compound  symmetry  system  method  remark  result
4H-SiC(000-1), with one H on each top C atom  -  etch step (*Si)3CH + CF3(g) → (*Si)3C• + CHF3(g) (CF3• taking H), 0.98 nm² cell  transition-state theory on HSE06-D3(BJ)//r2SCAN+rVV10 with a CCSD(T) cluster correction  this method missed its lab check on barriers; on the hexagonally stacked one of this polytype's two terraces; semilocal DFT tends to lower or remove radicals' barriers  log base 10 of the number of barrier crossings per second per open site from the gas at 25 °C and 1 Torr 0.9; log base 10 of the number of barrier crossings per second per open site from the gas at 250 °C and 1 Torr 1.6; log base 10 of the number of barrier crossings per second per open site from the gas at 600 °C and 1 Torr 2.2; base-10 logarithm of the first-order rate constant in s⁻¹ for reaction of the adsorbed reactant at 25 °C 8.9; base-10 logarithm of the first-order rate constant in s⁻¹ for reaction of the adsorbed reactant at 250 °C 10.3
Mo(110) with no preadsorbed species  -  band of the bend of CH bonded to two C and two Mo (mixed with the C-C stretch of CH bonded to two C and two Mo; C-C stretch of CH bonded to two C and Mo; the 5th highest in wavenumber of 7 such; one mode per cell) at the reacting site before the step C5H5* → C5H4* + H* (earlier: Cp is adsorbed alone), simulation cell of 1.1 nm²  rev-vdW-DF2  not checked against measurements  absolute IR intensity A per cell (E-field perpendicular to the surface) 3.4 km/mol
the reaction Ni(iPr-amd)2* → Ni(CH3CH(CH3)NC(CH2)NCH(CH3)CH3)(iPr-amd)* + H* on Ni/Si-terminated NiSi(111) precovered with 0.6 iPr-amd per nm²  -  1.54 nm² cell, iPr-amd: N,N'-diisopropylacetamidinate  harmonic transition-state theory on optB88-vdW//rev-vdW-DF2  the same calculation in rev-vdW-DF2 missed its lab check on clean surfaces' barriers; the surface itself rearranges; may be too fast, as any rise to the separated fragments isn't counted  log10 k_f(200 °C) in s⁻¹ -1.2; log10 k_f(300 °C) in s⁻¹ 1.3; log10 k_f(400 °C) in s⁻¹ 3.1
H diffusion along the coincidence interface of Mo(110) with TiN(001)  -  matched at 12:10 surface cells, rotated by 26.2°, TiN strained by -1.9% and -4.1%  PBEsol  the same calculation in r2SCAN missed its lab check; an idealized interface  H_i migration barrier, [-111] direction 0.59 eV; H_i migration barrier, [1-12] direction 0.59 eV
Ni thermal ALD on Ni(111) with NiCl2 as the precursor and O2 as the co-reactant  -  doses: 10 Pa for 2 s then 100 Pa for 10 s, with 5 s purges  a mean-field microkinetic model on optB88-vdW//rev-vdW-DF2 (worse than guessing on published processes)  this model missed its lab check; the growth of metal is probably false, as such processes give oxides; growth may be false or begin too cold, as the functionals may put it too far downhill; saturation is unsure, as dense layers rebuild the surface; unlimited, CVD-like growth from an endless supply of gas, with solid NiO favoured  net growth per cycle (GPC) of Ni at 400 °C 0.17 atoms/nm²
adsorbed layer of B atoms on Ir(100)  -  A = 1.19 nm²  RPBE//rev-vdW-DF2  lies above a mixture of thinner and denser layers in rev-vdW-DF2  average formation energy per adsorbate with respect to BH3 and H2 gases, 10.1 adsorbates/nm² -1.70 eV
the gas-phase dissociation SbCl3(SMe2) → SbCl3 + Me2S  -  -  CCSD(T)//ωB97X-D3(BJ)  not checked against measurements  bond dissociation energy (BDE) at 0 K 0.37 eV
Os (osmium)  P6_3/mmc  stretched along [10-10], otherwise unconstrained  RPBE  -  true tensile stress σ at ε = 1% 5.98 GPa; true tensile stress σ at ε = 2.5% 14.1 GPa; true tensile stress σ at ε = 5% 25.5 GPa; true tensile stress σ at ε = 7.5% 34.4 GPa; true tensile stress σ at ε = 10% 41.0 GPa; true tensile stress σ at ε = 12.5% 45.3 GPa
diamond cubic elemental silicon  -  Mn-Au pair (Mn_i–Au_Si), M_tot = 4 μ_B at q = 0, M_tot = 5 μ_B at q = -1  DD-r2SCAN  -  ΔQ in the one-dimensional configuration coordinate diagram (0/-1) 1.39 amu^½ Å; maximum ionic displacement between the 0 and -1 charge states 0.08 Å
alpha-gallium(III) nitride  -  F-Sn pair (F_i–Sn_Ga), charge +1, spin 1/2, about C1 symmetry, nucleus: Ga with 4 N at 1.94 to 1.95 Å, 1.95 Å from the atom with the most spin  DD-PBE0 on HSE06 geometries  -  C_Q(⁶⁹Ga) 16.5 MHz; net unpaired spin inside the atomic Voronoi polyhedron -0.006 electrons
SiF4 adsorbed on Si-terminated Mo3Si(110) precovered with 14.8 F per nm²  -  1.35 nm² cell  rev-vdW-DF2  the surface itself rearranges; the layer rearranges into a lower form than its reference; may include a further rebuilding of the surface  d_max(F-Si) within the adsorbate 1.58 Å
In2O3  Ia-3  bixbyite-type structure, in shear on (011) along [100], other stresses relaxed  HSE06 on r2SCAN geometries  the same calculation in r2SCAN missed its lab check; earlier instabilities weren't tested  τ_ideal (est. at r2SCAN γ_peak) 12.2 GPa
aqueous cleavage of the Si-Si bond of SiF3-SiH2PH2 (a cluster model of phosphorus-doped silicon) by HF2⁻  -  associative attack at 1 molar etchant, with 3 more water molecules included explicitly  ωB97M-V/SMD//B3LYP-D4  this method missed its lab check; the change with temperature is unreliable  overall free-energy barrier ΔG‡ (80 °C, largest climb from the reactants or any earlier minimum) 56.4 kJ/mol; log10(k_Eyring/s⁻¹) per bond at 80 °C with 1 mol/L etchant 4.5
amorphous Ga2O3  -  O atom (of a hydroxyl; neighbours Ga at 1.88 Å (which has 4 O), Ga at 1.94 Å (5 O); H at 0.976 Å; 0.98 Å from the defect) at interstitial H (charge +1; as a hydroxyl; nearest metals Ga at 2.4 Å, Ga at 2.5 Å, Ga at 3.0 Å, Ga at 3.1 Å and Ga at 3.2 Å)  r2SCAN with half a core hole  such values missed their lab check; a learned potential made the glass  O K-edge NEXAFS onset shift referenced to the same atom without the defect 2.86 eV; O K-edge absorption centroid shift relative to the same atom without the defect 1.50 eV
substrate-free HfO2 film 6 cation layers thick, cut parallel to the (001) plane of the monoclinic P21/c crystal  -  2x1 cell, bare film, Al-doped at 2 Hf sites with 1 O vacancy, cell area 53 Å², dopants in the 2nd cation layer  r2SCAN on r2SCAN+rVV10 geometries  not checked against measurements  energy to dissolve Al from α-alumina, with the displaced host cations forming monoclinic HfO2 0.760 eV per Al; Δ(E_vac,near − E_vac,far) on doping (faces near to and far from the dopants) 0.59 eV
amorphous In-Ga-Zn-O (In:Ga:Zn = 2:3:1)  -  In atom (bonded to 5 O at 2.05 to 2.11 Å), defect-free, melt-quenched sample 6  HSE06 on r2SCAN geometries  such values missed their lab check, which had only other elements; a learned potential made the glass  ¹¹⁵In quadrupolar coupling constant C_Q 212 MHz